[r2SCAN+rVV10] CO (space group Pnma, No. 62): ΔE_f = -0.35 eV/atom